DFT results

SiO2 on polar 4H-SiC surfaces, C atom (bonded to 1 H at 1.09 Å, 1 C at 1.70 Å and 2 Si at 1.86 to 1.87 Å; 3.8 Å from the defect's centre; 0.1 Å into the amorphous SiO2 from the interface at the Si face (0001) of 4H-SiC) at an O vacancy (charge +2; 2.7 Å into the amorphous SiO2 from the interface at the Si face (0001) of 4H-SiC) in a stack
functional: PBEsol ΔSCF on HSE06 geometries
remark: atoms' shifts narrowly missed their lab check; one small model of the interface; a final state kept from drawing electrons into an empty level
core-hole screening contribution to the C 1s shift with respect to the same atom in the absence of the defect: 0.05 eV